orthorhombic Hf1 Ni5 (Cmmm), +3% (100) biaxial strain | r2SCAN | minimum optical phonon frequency ω_min at the Γ point (imaginary modes negative) 119.0 cm⁻¹
IrRhCdAl (F-43m) | PET-OMat-S (machine-learned potential) | minimum optical phonon frequency ω_min at the Γ point (imaginary modes negative) 144.6 cm⁻¹
YTlSe2 (P63/mmc), -1% biaxial strain in the (0001) plane | PBEsol | minimum optical phonon frequency ω_min at the Γ point (imaginary modes negative) 36.19 cm⁻¹ | relative permittivity ε_r (electronic contribution, averaged over directions) 8.771 | directionally averaged long-wavelength refractive index 2.962 | birefringence n_∥ − n_⊥ relative to the optic axis 0.184
trigonal H6 In1 Na1 Ru1 (P312) | LDA | minimum optical phonon frequency ω_min at the Γ point (imaginary modes negative) 98.93 cm⁻¹ | relative permittivity ε_r (electronic contribution, averaged over directions) 5.008 | directionally averaged long-wavelength refractive index 2.238 | birefringence n_∥ − n_⊥ relative to the optic axis -0.628
rhombohedral Cd2 Mg1 S4 Zn1 (R3m) | PBEsol | minimum optical phonon frequency ω_min at the Γ point (imaginary modes negative) 34.45 cm⁻¹ | relative permittivity ε_r (electronic contribution, averaged over directions) 5.702 | directionally averaged long-wavelength refractive index 2.388
tetragonal Al2 Cu1 Ni1 Ru2 Ti2 (P4̄m2) | SevenNet-l3i5 (machine-learned potential) | minimum optical phonon frequency ω_min at the Γ point (imaginary modes negative) 46.48 cm⁻¹
rhombohedral Bi2 Ga7 P3 Sb2 (R3m) | PBEsol | minimum optical phonon frequency ω_min at the Γ point (imaginary modes negative) 22.89 cm⁻¹
ZrWCoSi2 (I-4m2) | SevenNet-l3i5 (machine-learned potential) | minimum optical phonon frequency ω_min at the Γ point (imaginary modes negative) 66.43 cm⁻¹
PbBrI (P21/m), -2% biaxial strain in the (100) plane | rVV10 | minimum optical phonon frequency ω_min at the Γ point (imaginary modes negative) 19.60 cm⁻¹
orthorhombic H1 K1 Sn1 (Ama2) | PET-OMAD-S (machine-learned potential) | minimum optical phonon frequency ω_min at the Γ point (imaginary modes negative) 51.67 cm⁻¹
monoclinic Ag2 Ba1 F8 Ti1 (P2/m), at 2 GPa | r2SCAN | minimum optical phonon frequency ω_min at the Γ point (imaginary modes negative) 46.12 cm⁻¹ | relative permittivity ε_r (electronic contribution, averaged over directions) 2.848 | directionally averaged long-wavelength refractive index 1.688
tetragonal As4 Be1 Mg1 Pb2 (I4̄) | PBEsol | minimum optical phonon frequency ω_min at the Γ point (imaginary modes negative) 46.54 cm⁻¹
trigonal Ag1 Au1 In2 Pd1 (P3m1) | r2SCAN | minimum optical phonon frequency ω_min at the Γ point (imaginary modes negative) 54.84 cm⁻¹
Mg4VO5 (I4/m) | PET-OMat-S (machine-learned potential) (remark: not the ground state) | minimum optical phonon frequency ω_min at the Γ point (imaginary modes negative) 253.0 cm⁻¹
hexagonal Al6 Ga2 Ru1 (P6̄2m) | PBEsol | minimum optical phonon frequency ω_min at the Γ point (imaginary modes negative) 92.08 cm⁻¹ | phonon-induced electrical resistivity parallel to the basal plane at 300 K 25.58 μΩ·cm | phonon contribution to the c-axis resistivity at 300 K 8.909 μΩ·cm | EPC constant λ 0.414 | mean free path l_e of conduction electrons at 300 K 9.850 nm
monoclinic Ag1 Lu1 Se2 (P2/m) | PET-OMat-S (machine-learned potential) | minimum optical phonon frequency ω_min at the Γ point (imaginary modes negative) 28.64 cm⁻¹